Compound, Space group, Case, Method, Remark, Result
Au4In2Sb, P21/m, "neutral Au monovacancy (7-fold site), 28-atom supercell, referenced to the pure elements", r²SCAN, -, defect formation energy 0.71 eV
NbS2, Cm, -, vdW-DF2, -, density of states within about 0.4 eV of the Fermi energy 0.754 states/eV per atom
YPt3P, Pm, "neutral Pt monovacancy (9-fold site), calculated in a cell of 30 atoms", GAM, -, density of states within about 0.4 eV of the Fermi energy 0.526 states/eV per atom
MgTi4O8, F-43m, -, BEEF-vdW, -, density of states within about 0.4 eV of the Fermi energy 0.387 states/eV per atom
NaSr3Sb2H, Immm, -, GGA-PBEsol, -, compression modulus 35 GPa
CaIr2O6, P-31m, "(11-20) face, slab thickness = 10.5 Å", GGA-PBEsol, doubtful, E_surf 1.28 J/m2
Mg5ZnO6, P-4m2, "(110) face, slab thickness = 11.9 Å", r²SCAN, -, E_surf 1.12 J/m2
Sn4GeS4Se6, Cm, "2D sheet, 1L", PET-MAD-S 1.6+D3(BJ) (machine-learned potential), -, enthalpy of formation -0.36 eV/atom
Mg2SSe, Pmmn, "(010) face, slab thickness = 10.6 Å", SevenNet-0 (machine-learned potential), -, E_surf 0.26 J/m2
Sr2MgIr4Sb3, P-4m2, "neutral Sr monovacancy, calculated in a cell of 30 atoms", MS-PBEl, -, density of states within about 0.4 eV of the Fermi energy 0.504 states/eV per atom
TaRhCuGa, F-43m, "neutral Ga monovacancy, 32-atom supercell, referenced to the pure elements", MACE-MPA-0 (machine-learned potential), -, defect formation energy 1.57 eV
LaPd2Ga, P63/mmc, "(10-10) face, slab thickness = 7.6 Å", r²SCAN, doubtful, density of states within about 0.2 eV of the Fermi energy 0.577 states/eV per atom